Relaxed structures from a DFT study of an N vacancy near the interface of Si3N4 on GaN(1-100)

They can include metastable forms and reference structures, such as a clean host or a free molecule. Learned potentials proposed many of the starting structures, and made any amorphous part.

A periodic cell (Ga80H18N149Si50, charge +1), relaxed in r2SCAN:
297
Lattice="12.7344 0 0 0 10.3688 0 -0.7444 -0.0573 24.4299" pbc="T T T"
Ga 4.694 2.376 0.51
Ga 10.956 2.437 0.53
Ga 7.796 2.568 0.453
N 4.558 4.43 0.628
N 1.433 9.604 0.619
Ga 1.483 2.508 0.697
N 10.842 4.452 0.721
N 1.327 4.558 0.682
N 7.66 4.59 0.66
N 10.849 9.686 0.684
Ga 1.29 7.685 0.909
Ga 4.55 7.712 0.904
Ga 7.718 7.695 0.941
Ga 10.84 7.721 0.918
N 4.753 9.656 0.859
N 7.779 9.633 0.973
N 9.351 1.942 1.538
Ga 12.539 10.328 1.528
N 3.107 1.905 1.633
N 12.556 1.914 1.562
N 6.273 1.963 1.599
Ga 2.936 5.12 1.641
Ga 9.362 0.002 1.737
Ga 6.137 5.115 1.734
Ga 9.281 5.121 1.708
Ga 12.456 5.126 1.674
Ga 3.042 10.316 1.662
Ga 6.239 0.025 1.811
N 6.101 7.048 1.818
N 2.924 7.073 1.75
N 12.431 7.089 1.817
N 9.284 7.059 1.855
Ga 9.346 2.547 3.446
Ga 12.528 2.534 3.446
N 12.532 9.706 3.416
Ga 3.03 2.543 3.48
Ga 6.193 2.552 3.477
N 2.971 4.498 3.474
N 6.138 4.493 3.534
N 9.307 4.488 3.522
N 12.5 4.487 3.498
N 2.984 9.684 3.485
N 9.362 9.702 3.547
Ga 2.946 7.725 3.579
Ga 6.132 7.739 3.617
Ga 9.314 7.739 3.634
Ga 12.485 7.747 3.605
N 6.175 9.697 3.596
N 1.402 1.921 4.378
N 4.603 1.919 4.426
N 7.775 1.921 4.418
N 10.942 1.918 4.391
Ga 1.366 5.133 4.422
Ga 10.913 5.134 4.449
Ga 1.377 10.337 4.39
Ga 10.967 10.337 4.425
Ga 4.543 5.145 4.454
Ga 7.733 5.145 4.472
N 1.356 7.09 4.475
N 4.531 7.096 4.494
N 7.717 7.094 4.517
N 10.908 7.089 4.515
Ga 4.561 10.338 4.456
Ga 7.774 10.342 4.479
Ga 1.388 2.553 6.249
N 1.377 9.695 6.23
Ga 10.938 2.549 6.262
Ga 4.58 2.564 6.279
Ga 7.758 2.56 6.279
N 1.38 4.506 6.262
N 4.557 4.515 6.284
N 7.73 4.508 6.294
N 10.914 4.499 6.284
Ga 1.364 7.737 6.305
Ga 4.546 7.747 6.325
Ga 7.726 7.743 6.34
Ga 10.91 7.733 6.335
N 4.549 9.702 6.277
N 7.758 9.696 6.287
N 10.956 9.691 6.259
Ga 6.156 -0.018 7.172
N -0.197 1.914 7.191
N 2.977 1.93 7.19
N 6.165 1.936 7.216
N 9.352 1.918 7.198
Ga -0.217 5.132 7.199
Ga 9.319 5.139 7.228
Ga 2.966 5.152 7.213
Ga 6.145 5.157 7.231
N 2.952 7.105 7.219
N 6.133 7.11 7.243
N 9.312 7.091 7.239
N 12.51 7.087 7.215
Ga -0.193 10.329 7.193
Ga 2.952 10.344 7.183
Ga 9.36 10.333 7.178
Ga 2.984 2.585 9.039
N -0.212 4.487 9.033
Ga -0.245 7.726 9.042
Ga 2.953 7.758 9.046
N -0.183 9.682 9.027
N 2.96 9.713 9.012
N 6.155 9.725 8.981
N 9.347 9.68 8.986
Ga -0.192 2.536 9.054
Ga 6.168 2.594 9.075
Ga 9.348 2.553 9.055
N 2.985 4.534 9.056
N 6.149 4.537 9.066
N 9.295 4.501 9.065
Ga 9.286 7.727 9.075
Ga 6.135 7.771 9.077
Ga 4.568 0.037 9.872
Ga 7.76 -0.015 9.879
N 1.351 7.096 9.941
N 10.889 7.051 9.938
Ga 10.935 10.292 9.916
N 1.419 1.913 9.993
N 7.765 1.948 10.004
N 10.949 1.878 9.974
N 4.557 1.996 10.011
Ga 1.377 5.137 9.962
Ga 10.91 5.098 9.952
Ga 4.579 5.18 10.018
Ga 7.712 5.16 10.048
N 4.535 7.132 9.98
N 7.696 7.11 10.039
Ga 1.397 10.328 9.994
N 7.761 9.693 11.648
N 4.615 9.789 11.644
Ga 1.292 7.746 11.743
N 10.943 9.594 11.698
Ga 1.458 2.534 11.836
Ga 10.971 2.466 11.83
N 10.896 4.409 11.756
N 1.405 4.478 11.786
Ga 10.824 7.654 11.76
Ga 4.488 7.832 11.779
Ga 7.801 2.608 11.866
Ga 4.568 2.685 11.873
N 4.609 4.631 11.887
N 7.659 4.561 11.912
Ga 7.649 7.77 11.896
N 1.43 9.703 11.856
Ga 6.227 0.063 12.544
N -0.307 6.972 12.624
Ga 9.359 10.159 12.635
N 6.174 1.983 12.651
Ga -0.238 4.974 12.704
N 2.853 7.118 12.699
Ga 3.139 -0.018 12.765
N 9.381 1.751 12.803
N -0.097 1.863 12.753
Ga 9.332 4.976 12.794
Ga 2.941 5.184 12.761
N 9.262 6.96 12.78
Ga -0.23 10.257 12.757
N 5.998 7.385 12.941
N 3.037 1.945 12.983
Ga 6.12 5.317 13.05
H 6.165 2.158 13.658
N 3.84 9.188 14.148
H 11.955 9.917 14.145
Si 2.666 8.004 14.218
N 8.963 9.229 14.234
N -0.321 4.061 14.347
Si -0.304 7.437 14.287
N 9.29 3.91 14.384
N 3.164 4.375 14.42
Si 5.454 8.579 14.358
N 6.367 9.998 14.376
Si 9.577 2.219 14.521
Si -0.112 2.401 14.455
Si 9.272 7.57 14.456
Si 2.917 2.688 14.646
N 1.051 8.472 14.599
N 6.014 5.027 15.011
N 10.88 7.528 14.962
N 11.164 1.802 15.138
Si 7.867 10.077 15.2
N 1.4 2.178 15.389
N 0.287 6.305 15.407
Si 4.467 4.457 15.534
N 8.418 6.357 15.529
H 11.166 0.876 15.551
N 8.572 1.267 15.647
N 2.869 7.171 15.682
N 4.276 2.689 15.818
Si -0.363 4.847 15.842
N 5.575 7.605 15.764
Si 9.174 4.714 15.868
H 10.942 7.316 15.951
Si 6.751 6.333 16.055
Si 1.265 7.468 16.077
H 7.324 3.541 16.423
N 10.779 4.872 16.52
N 7.667 9.1 16.573
Si 4.187 7.15 16.679
H 6.691 8.855 16.708
N 2.218 0.139 16.877
N 8.228 3.602 16.894
N 4.244 5.41 17
Si 1.607 1.785 17.117
H 1.6 4.899 17.087
N 0.658 4.546 17.228
Si 8.636 1.931 17.314
Si 4.422 2.279 17.48
N 0.771 8.057 17.546
H 9.887 9.825 17.6
Si 1.024 9.751 17.824
N 12.032 9.991 17.935
N 4.776 0.636 18.023
N 6.561 6.301 17.959
Si 8.513 9.521 17.969
N 2.837 2.532 18.13
Si 10.867 5.373 18.124
N 3.834 8.149 18.059
Si 3.421 9.887 18.076
N 7.727 0.723 18.344
N 0.237 2.045 18.263
N 10.095 2.157 18.293
N 5.557 3.345 18.314
Si 5.314 5.132 18.296
N 10.892 7.071 18.296
Si 12.064 8.252 18.452
Si 11.504 1.096 18.7
Si 0.379 3.747 18.71
H 2.209 6.321 18.852
Si 6.187 0.337 19.047
N 9.34 5.156 18.975
N 8.457 8.121 18.979
N 11.595 4.263 19.25
N 2.074 9.873 19.216
Si 6.855 7.566 19.279
Si 9.984 3.556 19.428
Si 9.526 6.867 19.38
Si 3.346 7.082 19.367
N 6.038 9.063 19.432
N 4.603 5.891 19.737
Si 2.731 2.852 19.836
N 1.585 4.165 19.933
H 7.536 4.344 19.887
Si 5.75 2.86 19.991
N -0.159 8.402 20.066
H 5.305 8.972 20.13
N 11.113 0.534 20.383
N 5.921 1.23 20.529
Si 1.465 8.965 20.496
N 4.224 3.329 20.578
N 7.03 3.803 20.588
N 2.834 7.895 20.806
H -0.549 3.345 20.949
N 2.111 1.755 20.971
N 9.543 2.881 20.978
N 9.971 6.901 20.998
N 6.835 7.225 20.987
Si 4.406 4.912 21.151
H 10.698 6.206 21.189
H 6.949 6.254 21.241
Si 11.877 9.537 21.168
H 2.771 1.065 21.3
Si 1.968 5.005 21.425
Si 10.708 1.762 21.596
N -0.537 2.601 21.643
N 0.702 9.758 21.836
Si 8.068 3.231 21.869
Si 1.07 2.342 22.183
Si 5.883 1.03 22.302
N 1.298 6.36 22.297
Si 9.776 7.837 22.375
Si 6.918 8.266 22.424
H 11.646 3.931 22.466
Si 2.596 7.552 22.486
N 10.965 9.075 22.513
N 5.395 4.852 22.637
N 8.497 9.028 22.645
N 1.493 3.949 22.686
N 5.734 9.596 22.668
N 8.434 4.621 22.848
N 7.132 2.108 22.904
N 11.535 4.879 22.867
N 2.706 9.197 23.133
N 10.182 1.331 23.208
N 4.436 1.271 23.331
Si 0.433 5.195 23.407
Si 9.832 10.032 23.381
Si 1.221 10.09 23.404
Si 6.936 5.316 23.482
N 1.084 1.401 23.584
Si 4.02 5.202 23.57
Si 9.985 5.165 23.553
N 3.639 6.818 23.617
N 6.83 7.011 23.618
Si 4.208 9.941 23.551
N 9.896 6.825 23.715
H 0.127 6.792 24.043
H 6.974 9.848 24.422

A periodic cell (Ga80H18N149Si50, charge +2, net moment 1 μB), relaxed in r2SCAN:
297
Lattice="12.7344 0 0 0 10.3688 0 -0.7444 -0.0573 24.4299" pbc="T T T"
Ga 4.712 2.411 0.517
Ga 10.958 2.439 0.53
Ga 7.806 2.575 0.453
N 4.551 4.457 0.597
N 1.453 9.679 0.601
Ga 1.483 2.509 0.744
N 10.848 4.459 0.713
N 1.327 4.563 0.701
N 7.673 4.597 0.658
N 10.857 9.695 0.68
Ga 1.401 7.74 0.796
Ga 4.599 7.723 0.925
Ga 7.749 7.706 0.945
Ga 10.862 7.735 0.896
N 4.779 9.669 0.869
N 7.795 9.642 0.975
N 9.359 1.949 1.535
Ga 12.546 10.342 1.53
N 3.123 1.926 1.634
N 12.554 1.927 1.567
N 6.284 1.977 1.6
Ga 2.965 5.143 1.648
Ga 9.374 0.011 1.744
Ga 6.149 5.12 1.728
Ga 9.287 5.126 1.714
Ga 12.449 5.135 1.683
N 2.958 7.095 1.739
N 12.531 7.104 1.674
Ga 3.071 10.338 1.673
Ga 6.263 0.039 1.826
N 6.136 7.051 1.821
N 9.321 7.066 1.848
N 12.545 9.704 3.396
Ga 9.354 2.55 3.451
Ga 12.531 2.542 3.456
Ga 3.042 2.552 3.491
Ga 6.203 2.559 3.485
N 2.981 4.507 3.466
N 6.144 4.499 3.526
N 9.316 4.491 3.52
N 12.507 4.5 3.489
Ga 12.529 7.745 3.532
N 2.997 9.693 3.481
N 9.372 9.706 3.546
Ga 2.965 7.735 3.576
Ga 6.151 7.745 3.626
Ga 9.334 7.745 3.631
N 6.187 9.702 3.599
N 1.408 1.926 4.371
N 4.612 1.923 4.425
N 7.784 1.923 4.416
N 10.95 1.917 4.387
Ga 1.377 5.139 4.422
Ga 10.92 5.139 4.45
N 1.369 7.094 4.45
Ga 1.386 10.34 4.387
Ga 10.98 10.334 4.422
Ga 7.74 5.147 4.473
Ga 4.554 5.151 4.458
N 4.546 7.101 4.489
N 7.739 7.096 4.512
N 10.952 7.095 4.466
Ga 4.574 10.342 4.463
Ga 7.786 10.345 4.487
N 1.381 9.694 6.22
N 10.963 9.687 6.25
Ga 10.942 2.547 6.263
Ga 1.393 2.552 6.25
Ga 4.585 2.563 6.284
Ga 7.762 2.558 6.283
N 1.385 4.505 6.253
N 4.56 4.514 6.28
N 7.733 4.506 6.29
N 10.919 4.499 6.276
Ga 1.369 7.736 6.293
Ga 4.552 7.746 6.327
Ga 7.735 7.741 6.341
Ga 10.93 7.73 6.311
N 4.554 9.699 6.276
N 7.763 9.694 6.287
N -0.193 1.91 7.184
N 2.98 1.926 7.185
N 6.169 1.932 7.214
N 9.357 1.913 7.193
Ga -0.212 5.129 7.196
Ga 2.97 5.149 7.213
Ga 9.323 5.136 7.225
Ga 6.148 5.153 7.233
N -0.216 7.083 7.202
N 2.954 7.102 7.211
N 6.139 7.106 7.24
N 9.329 7.088 7.221
Ga -0.189 10.324 7.19
Ga 2.955 10.339 7.183
Ga 6.16 10.347 7.176
Ga 9.366 10.328 7.176
Ga 2.983 2.577 9.038
N -0.213 4.479 9.026
Ga -0.245 7.718 9.037
Ga 2.951 7.75 9.045
N -0.184 9.673 9.02
N 2.958 9.704 9.009
N 6.151 9.717 8.98
N 9.344 9.671 8.98
Ga -0.193 2.528 9.051
Ga 9.346 2.545 9.053
Ga 6.166 2.586 9.075
N 2.983 4.525 9.052
N 6.144 4.529 9.065
N 9.291 4.494 9.058
Ga 9.289 7.719 9.067
Ga 6.133 7.763 9.079
Ga 4.564 0.025 9.874
Ga 10.907 5.089 9.945
N 10.889 7.04 9.932
N 1.349 7.086 9.94
Ga 7.757 10.344 9.878
Ga 10.933 10.281 9.909
N 1.417 1.901 9.987
N 7.763 1.938 9.999
N 10.947 1.868 9.965
N 4.555 1.985 10.008
Ga 1.375 5.128 9.958
Ga 4.574 5.171 10.021
Ga 7.708 5.151 10.046
N 4.531 7.122 9.984
N 7.697 7.101 10.034
Ga 1.394 10.316 9.992
N 7.748 9.679 11.645
N 4.604 9.772 11.647
N 10.886 4.397 11.748
Ga 1.285 7.731 11.746
N 10.933 9.58 11.689
Ga 1.451 2.522 11.828
Ga 10.963 2.454 11.82
N 1.397 4.466 11.781
Ga 10.815 7.64 11.756
Ga 4.475 7.816 11.789
Ga 7.791 2.595 11.861
Ga 4.564 2.672 11.87
N 7.645 4.548 11.91
N 4.597 4.62 11.893
Ga 7.637 7.757 11.897
N 1.422 9.688 11.854
Ga 6.214 0.045 12.547
N 6.167 1.967 12.65
N -0.318 6.962 12.629
Ga 9.349 10.145 12.625
N -0.107 1.843 12.738
Ga -0.248 4.962 12.692
N 2.837 7.106 12.72
Ga -0.242 10.24 12.743
N 9.373 1.737 12.792
Ga 9.321 4.962 12.785
Ga 2.927 5.172 12.766
N 9.251 6.944 12.778
Ga 3.127 10.335 12.763
N 3.031 1.932 12.973
N 5.985 7.37 12.955
Ga 6.106 5.305 13.052
H 6.159 2.145 13.656
H 11.948 9.896 14.133
Si 2.644 7.998 14.241
N 3.818 9.181 14.16
N 8.95 9.214 14.223
N -0.33 4.034 14.329
Si -0.323 7.426 14.293
Si -0.123 2.374 14.437
N 9.27 3.892 14.376
N 3.137 4.357 14.428
Si 5.428 8.566 14.375
N 6.348 9.979 14.38
Si 9.565 2.202 14.507
Si 9.254 7.555 14.452
Si 2.908 2.664 14.631
N 1.026 8.459 14.628
N 5.983 5.021 15.023
N 10.858 7.512 14.968
N 11.153 1.783 15.127
Si 7.854 10.058 15.189
N 1.396 2.121 15.367
N 0.263 6.287 15.413
H 11.15 0.847 15.518
Si 4.44 4.441 15.54
N 8.389 6.34 15.531
N 8.557 1.248 15.632
N 2.847 7.177 15.718
N 4.268 2.667 15.808
Si -0.391 4.822 15.815
N 5.54 7.598 15.799
Si 9.144 4.696 15.857
H 10.921 7.29 15.954
Si 6.722 6.321 16.058
Si 1.236 7.444 16.099
H 7.293 3.529 16.431
N 10.753 4.853 16.505
N 7.659 9.076 16.561
Si 4.156 7.128 16.724
H 6.682 8.83 16.695
N 2.196 0.059 16.897
N 8.204 3.581 16.891
H 1.584 4.814 17.038
N 4.201 5.384 17.019
Si 1.594 1.706 17.078
N 0.636 4.478 17.177
Si 8.611 1.905 17.291
Si 4.415 2.235 17.459
N 0.76 7.995 17.597
H 9.874 9.797 17.605
Si 1.005 9.693 17.858
N 4.765 0.595 18.021
N 6.521 6.282 17.983
Si 8.496 9.495 17.959
N 12.011 9.924 17.965
N 2.826 2.439 18.105
Si 10.844 5.338 18.11
N 3.786 8.1 18.14
Si 3.405 9.848 18.107
N 0.205 1.961 18.203
N 7.709 0.7 18.331
N 10.069 2.116 18.276
N 5.526 3.323 18.311
Si 5.272 5.115 18.309
N 10.877 7.03 18.316
Si 12.045 8.203 18.488
Si 0.332 3.649 18.623
Si 11.469 1.049 18.676
H 2.136 6.274 18.934
Si 6.178 0.319 19.043
N 9.321 5.122 18.969
N 8.432 8.094 18.97
N 11.576 4.204 19.211
Si 6.829 7.552 19.284
N 2.06 9.84 19.261
Si 9.954 3.517 19.399
Si 9.492 6.833 19.368
N 6.024 9.053 19.443
Si 3.271 7.041 19.453
Si 2.728 2.753 19.802
N 1.533 3.998 19.83
N 4.556 5.871 19.772
H 7.509 4.344 19.874
Si 5.737 2.845 19.98
N -0.199 8.38 20.121
H 5.313 8.973 20.163
N 11.097 0.541 20.384
N 5.919 1.223 20.526
Si 1.409 8.98 20.545
N 4.198 3.302 20.571
N 7.005 3.805 20.581
H -0.598 3.348 20.87
N 2.635 7.795 20.941
N 2.126 1.753 21.038
N 9.52 2.873 20.964
N 9.914 6.88 20.995
N 6.801 7.228 20.998
Si 4.413 4.873 21.172
Si 1.919 4.991 21.157
H 10.62 6.17 21.195
Si 11.833 9.553 21.181
H 6.895 6.258 21.26
H 2.841 1.204 21.504
Si 10.692 1.772 21.589
N -0.566 2.649 21.612
Si 8.055 3.238 21.857
N 0.651 9.779 21.88
Si 1.038 2.439 22.151
Si 5.895 1.045 22.298
H 11.636 3.999 22.389
Si 9.724 7.835 22.36
Si 6.896 8.276 22.427
N 10.94 9.047 22.516
N 1.435 4.135 22.578
N 5.417 4.86 22.638
N 8.475 9.043 22.639
Si 2.523 7.685 22.661
N 5.729 9.617 22.674
N 8.433 4.625 22.837
H 0.087 7.332 22.817
N 7.144 2.115 22.9
N 11.526 4.917 22.867
N 2.713 9.332 23.145
N 10.198 1.328 23.203
N 4.454 1.316 23.334
N 0.874 6.916 23.332
Si 9.823 10.032 23.383
Si 1.22 10.213 23.407
Si 0.381 5.117 23.491
Si 4.017 5.231 23.531
Si 6.944 5.328 23.485
N 1.081 1.528 23.568
Si 9.957 5.173 23.556
N 3.621 6.846 23.61
N 6.825 7.022 23.624
Si 4.237 9.997 23.577
N 9.874 6.832 23.703
H 6.991 9.86 24.424

A periodic cell (Ga80H18N149Si50, charge +3), relaxed in r2SCAN:
297
Lattice="12.7344 0 0 0 10.3688 0 -0.7444 -0.0573 24.4299" pbc="T T T"
Ga 4.696 2.426 0.502
Ga 10.94 2.454 0.538
Ga 7.788 2.597 0.486
N 4.529 4.468 0.542
N 1.454 9.671 0.579
Ga 1.465 2.503 0.721
N 10.832 4.474 0.711
N 1.311 4.561 0.691
N 7.679 4.618 0.689
N 10.847 9.715 0.677
Ga 1.397 7.736 0.804
N 4.76 9.671 0.843
Ga 4.601 7.724 0.924
Ga 10.856 7.754 0.903
Ga 7.745 7.736 0.979
N 7.785 9.668 0.979
N 9.345 1.964 1.538
Ga 12.542 10.346 1.526
N 3.104 1.927 1.606
N 12.541 1.93 1.553
N 6.26 1.991 1.593
Ga 2.959 5.138 1.634
Ga 6.123 5.132 1.721
Ga 9.288 5.145 1.743
Ga 12.442 5.141 1.687
N 2.957 7.091 1.728
N 12.524 7.11 1.669
Ga 3.061 10.341 1.664
Ga 9.366 0.027 1.754
Ga 6.239 0.051 1.819
N 6.13 7.061 1.825
N 9.322 7.083 1.858
N 12.541 9.707 3.387
Ga 12.525 2.545 3.454
Ga 3.03 2.553 3.477
Ga 6.19 2.567 3.487
Ga 9.346 2.558 3.464
N 2.976 4.507 3.45
N 6.133 4.506 3.516
N 9.313 4.498 3.533
N 12.5 4.503 3.486
Ga 12.525 7.748 3.536
N 2.991 9.694 3.468
N 9.366 9.714 3.547
Ga 2.961 7.735 3.572
Ga 6.143 7.751 3.634
Ga 9.332 7.755 3.645
N 6.177 9.709 3.589
N 1.402 1.926 4.361
N 4.599 1.925 4.414
N 7.772 1.928 4.412
N 10.946 1.921 4.383
Ga 1.375 5.14 4.418
N 1.367 7.095 4.444
Ga 1.383 10.341 4.383
Ga 10.977 10.338 4.424
Ga 10.919 5.144 4.46
Ga 4.545 5.152 4.456
Ga 7.73 5.153 4.476
N 4.538 7.102 4.487
N 7.733 7.102 4.512
N 10.951 7.099 4.468
Ga 4.565 10.344 4.46
Ga 7.776 10.35 4.485
Ga 1.39 2.551 6.247
N 1.383 4.504 6.247
N 1.38 9.693 6.213
N 10.962 9.688 6.247
Ga 10.94 2.547 6.265
Ga 4.578 2.563 6.28
Ga 7.756 2.56 6.284
N 4.556 4.513 6.275
N 7.729 4.507 6.289
N 10.918 4.499 6.279
Ga 1.367 7.735 6.291
Ga 4.548 7.746 6.328
Ga 7.731 7.743 6.345
Ga 10.93 7.732 6.316
N 4.55 9.699 6.27
N 7.758 9.695 6.283
N -0.194 1.909 7.181
N 2.976 1.924 7.182
N 6.163 1.931 7.21
N 9.354 1.913 7.19
Ga -0.212 5.128 7.198
Ga 2.967 5.148 7.212
Ga 9.321 5.136 7.226
Ga 6.143 5.153 7.232
N -0.215 7.082 7.202
N 2.951 7.1 7.21
N 6.135 7.106 7.239
N 9.328 7.088 7.22
Ga -0.189 10.323 7.188
Ga 2.952 10.338 7.181
Ga 6.155 10.346 7.174
Ga 9.363 10.328 7.174
Ga -0.191 2.526 9.049
Ga 2.982 2.573 9.037
N -0.211 4.476 9.027
Ga -0.241 7.715 9.037
Ga 2.95 7.747 9.044
N -0.181 9.671 9.017
N 2.958 9.701 9.007
N 6.15 9.714 8.978
N 9.345 9.669 8.977
Ga 9.347 2.543 9.051
Ga 6.164 2.583 9.072
N 2.983 4.522 9.05
N 6.144 4.526 9.063
N 9.294 4.492 9.059
Ga 9.292 7.717 9.067
Ga 6.133 7.761 9.078
Ga 4.564 0.021 9.873
Ga 10.911 5.086 9.947
N 10.893 7.037 9.933
N 1.351 7.082 9.943
Ga 7.757 10.341 9.873
Ga 10.935 10.279 9.904
N 1.417 1.898 9.988
N 7.763 1.935 9.996
N 10.949 1.866 9.965
N 4.554 1.981 10.008
Ga 1.376 5.124 9.96
Ga 7.71 5.148 10.041
Ga 4.573 5.167 10.016
N 4.531 7.118 9.983
N 7.697 7.098 10.032
Ga 1.395 10.312 9.991
N 7.751 9.677 11.642
N 4.607 9.767 11.648
Ga 1.292 7.727 11.747
N 10.94 9.578 11.684
Ga 1.451 2.518 11.827
Ga 10.969 2.451 11.818
N 10.896 4.394 11.755
N 1.4 4.463 11.784
Ga 10.826 7.637 11.755
Ga 4.478 7.811 11.786
Ga 7.793 2.59 11.855
Ga 4.565 2.665 11.866
N 7.652 4.544 11.908
N 4.599 4.614 11.89
Ga 7.643 7.755 11.891
N 1.426 9.683 11.856
Ga 6.218 0.043 12.542
N 6.169 1.963 12.648
N -0.308 6.96 12.64
Ga 9.354 10.143 12.613
N -0.101 1.842 12.748
Ga -0.24 4.959 12.702
N 2.842 7.101 12.729
Ga -0.239 10.237 12.74
N 9.378 1.734 12.791
Ga 9.327 4.959 12.781
Ga 2.931 5.165 12.764
N 9.259 6.941 12.774
Ga 3.13 10.326 12.761
N 3.03 1.922 12.976
Ga 6.114 5.298 13.031
N 5.99 7.365 12.954
H 6.161 2.142 13.655
H 11.949 9.882 14.128
Si 2.652 7.994 14.246
N 3.827 9.177 14.167
N 8.965 9.214 14.217
Si -0.314 7.428 14.301
Si -0.115 2.37 14.446
N 9.29 3.889 14.378
N -0.296 4.035 14.352
N 3.143 4.344 14.428
Si 9.268 7.555 14.442
Si 5.438 8.56 14.366
N 6.358 9.973 14.379
Si 9.577 2.198 14.501
Si 2.909 2.65 14.627
N 1.037 8.464 14.641
N 5.999 5.006 15.009
N 10.866 7.51 14.973
N 11.16 1.778 15.135
Si 7.865 10.052 15.179
N 1.403 2.116 15.393
N 0.27 6.297 15.436
H 11.159 0.83 15.497
Si 4.456 4.423 15.518
N 8.409 6.334 15.525
N 8.568 1.244 15.633
N 2.854 7.182 15.734
N 4.285 2.643 15.791
Si -0.362 4.823 15.838
N 5.559 7.587 15.795
Si 9.167 4.694 15.854
Si 6.742 6.305 16.03
H 10.921 7.264 15.953
Si 1.243 7.46 16.109
H 7.32 3.516 16.401
N 10.775 4.843 16.517
N 7.68 9.069 16.554
Si 4.176 7.12 16.716
H 6.711 8.786 16.677
N 8.215 3.579 16.892
N 2.218 0.08 16.966
N 4.221 5.367 17
Si 1.602 1.73 17.108
H 1.604 4.869 17.078
N 0.663 4.517 17.228
Si 8.631 1.903 17.28
Si 4.429 2.201 17.43
N 0.762 8.012 17.612
H 9.902 9.783 17.608
Si 8.519 9.485 17.944
Si 1.03 9.699 17.903
N 4.781 0.575 18.041
N 6.551 6.263 17.975
N 12.042 9.973 17.978
N 2.861 2.466 18.107
Si 10.859 5.357 18.109
Si 3.428 9.814 18.142
N 3.818 8.074 18.155
N 7.736 0.686 18.332
N 0.246 2.021 18.278
N 10.087 2.142 18.273
N 5.541 3.286 18.296
Si 5.304 5.099 18.261
N 10.869 7.052 18.288
Si 12.027 8.234 18.461
Si 11.493 1.095 18.692
Si 0.375 3.724 18.701
H 2.234 6.193 18.795
Si 6.212 0.278 19.032
N 9.32 5.143 18.961
N 8.434 8.097 18.971
N 11.584 4.244 19.248
Si 6.844 7.532 19.292
N 2.097 9.767 19.321
Si 9.94 3.545 19.382
Si 9.508 6.851 19.358
Si 3.291 6.962 19.424
N 6.026 9.023 19.468
Si 2.749 2.795 19.782
N 4.623 5.837 19.767
Si 5.679 2.754 19.928
N 1.654 4.133 19.892
H 7.328 4.426 19.906
N -0.262 8.379 20.106
H 5.318 8.966 20.192
N 11.068 0.565 20.383
N 5.969 1.203 20.52
Si 1.359 8.87 20.54
N 4.213 3.335 20.626
N 6.771 3.963 20.638
N 9.391 2.884 20.919
H 12.053 3.414 20.88
N 2.495 7.553 20.933
N 2.047 1.801 20.967
N 9.898 6.892 20.996
N 6.841 7.188 21.022
Si 5.057 4.807 21.073
H 10.598 6.177 21.203
Si 11.811 9.576 21.17
H 2.568 0.997 21.284
H 7.419 6.393 21.285
Si 2.323 4.77 21.35
Si 10.6 1.79 21.569
N 12.073 2.686 21.596
Si 7.994 3.281 21.897
N 0.646 9.75 21.852
Si 0.943 2.419 22.112
Si 5.883 1.047 22.313
H 11.604 4.01 22.401
Si 9.731 7.861 22.362
Si 6.902 8.293 22.441
N 10.934 9.079 22.517
N 1.381 4.101 22.574
N 8.473 9.064 22.633
N 5.453 4.886 22.72
Si 2.514 7.658 22.669
N 5.723 9.619 22.655
N 8.407 4.674 22.829
H 0.093 7.322 22.813
N 7.104 2.153 22.905
N 11.509 4.938 22.864
N 2.714 9.326 23.069
N 10.135 1.357 23.188
N 4.444 1.312 23.323
N 0.878 6.9 23.329
Si 9.806 10.054 23.387
Si 1.206 10.194 23.382
N 1.019 1.508 23.525
Si 0.36 5.121 23.493
Si 3.963 5.243 23.453
Si 9.952 5.2 23.568
Si 6.951 5.378 23.552
N 3.656 6.875 23.599
Si 4.223 9.993 23.559
N 9.87 6.857 23.703
N 6.839 7.063 23.653
H 6.992 9.874 24.427
